DFT results

Si<sub>2</sub>GeO<sub>6</sub> (C222, no. 21) by PBE+D3 (remark: doubtful: it includes the strain energy of another functional's geometry) => energy of mixing from SiO2 and GeO2 in the P6222 structure 7.763 meV/atom